Task: estimate the G₀W₀@r²SCAN result for Ge1 Hg1 S1 (P2_1/m).
Answer: G₀W₀ onset energy for fast impact ionization by hot electrons 4.2 eV, calculated G₀W₀ QP energy gap taken as input to the ionization rates 0.85 eV, onset energy of fast impact ionization for holes (G0W0) 3.8 eV and electron lifetime τ(Ec + 15 eV) from G_0W_0 0.48 fs

Task: estimate the G₀W₀@r²SCAN result for I3 In1 Sn1 (Pnma).
Answer: G₀W₀ onset energy for fast impact ionization by hot electrons 5.6 eV, onset energy of fast impact ionization for holes (G0W0) 4.8 eV, electron lifetime τ(Ec + 15 eV) from G_0W_0 0.53 fs and calculated G₀W₀ QP energy gap taken as input to the ionization rates 1.96 eV

Q: What does G₀W₀@r²SCAN give for O25 Ta9 V1 (I-4)?
A: The G₀W₀ onset energy for fast impact ionization by hot electrons is 9.3 eV, the calculated G₀W₀ QP energy gap taken as input to the ionization rates is 4.44 eV, the onset energy of fast impact ionization for holes (G0W0) is 16.3 eV and the electron lifetime τ(Ec + 15 eV) from G_0W_0 is 1.37 fs.

Task: estimate the G₀W₀@r²SCAN result for Hf1 O25 Sb1 Ta7 Te1 (Amm2).
Answer: G₀W₀ onset energy for fast impact ionization by hot electrons 10.7 eV, onset energy of fast impact ionization for holes (G0W0) 6.7 eV, electron lifetime τ(Ec + 15 eV) from G_0W_0 2.34 fs and calculated G₀W₀ QP energy gap taken as input to the ionization rates 1.56 eV

Task: estimate the G₀W₀@r²SCAN result for Cd1 Cs4 Hg1 Sn2 (P-1).
Answer: G₀W₀ onset energy for fast impact ionization by hot electrons 2.2 eV, calculated G₀W₀ QP energy gap taken as input to the ionization rates 0.69 eV and electron lifetime τ(Ec + 15 eV) from G_0W_0 0.49 fs

Task: estimate the G₀W₀@r²SCAN result for Zn2InOF5 (Cmmm).
Answer: G₀W₀ onset energy for fast impact ionization by hot electrons 14.4 eV, calculated G₀W₀ QP energy gap taken as input to the ionization rates 4.62 eV, onset energy of fast impact ionization for holes (G0W0) 12.6 eV and electron lifetime τ(Ec + 15 eV) from G_0W_0 8.00 fs

Q: What does G₀W₀@r²SCAN give for Ba3 H2 Si4 (C2/c)?
A: The G₀W₀ onset energy for fast impact ionization by hot electrons is 3.9 eV, the onset energy of fast impact ionization for holes (G0W0) is 3.9 eV, the electron lifetime τ(Ec + 15 eV) from G_0W_0 is 0.37 fs and the calculated G₀W₀ QP energy gap taken as input to the ionization rates is 1.51 eV.

Task: estimate the G₀W₀@r²SCAN result for Ba6 Br1 N1 Sn2 (P2_1/c).
Answer: G₀W₀ onset energy for fast impact ionization by hot electrons 2.2 eV, onset energy of fast impact ionization for holes (G0W0) 5.5 eV, electron lifetime τ(Ec + 15 eV) from G_0W_0 0.35 fs and calculated G₀W₀ QP energy gap taken as input to the ionization rates 1.07 eV

Q: What does G₀W₀@r²SCAN give for Ga1 Li1 O3 Zn1 (P2_1)?
A: The G₀W₀ onset energy for fast impact ionization by hot electrons is 12.3 eV, the calculated G₀W₀ QP energy gap taken as input to the ionization rates is 4.93 eV, the onset energy of fast impact ionization for holes (G0W0) is 12.5 eV and the electron lifetime τ(Ec + 15 eV) from G_0W_0 is 3.50 fs.

Q: What does G₀W₀@r²SCAN give for ordered FeSe1.5S0.5 (Pmn2_1)?
A: The G₀W₀ onset energy for fast impact ionization by hot electrons is 2.2 eV, the calculated G₀W₀ QP energy gap taken as input to the ionization rates is 0.94 eV, the onset energy of fast impact ionization for holes (G0W0) is 2.8 eV and the electron lifetime τ(Ec + 15 eV) from G_0W_0 is 0.51 fs.

Task: estimate the G₀W₀@r²SCAN result for Br2 Zr1 (P6_3/mmc).
Answer: G₀W₀ onset energy for fast impact ionization by hot electrons 3.4 eV, calculated G₀W₀ QP energy gap taken as input to the ionization rates 1.13 eV, onset energy of fast impact ionization for holes (G0W0) 5.6 eV and electron lifetime τ(Ec + 15 eV) from G_0W_0 0.51 fs

Q: What does G₀W₀@r²SCAN give for InZrSe3 (P-3m1)?
A: The G₀W₀ onset energy for fast impact ionization by hot electrons is 5.5 eV, the calculated G₀W₀ QP energy gap taken as input to the ionization rates is 1.27 eV, the onset energy of fast impact ionization for holes (G0W0) is 3.6 eV and the electron lifetime τ(Ec + 15 eV) from G_0W_0 is 0.54 fs.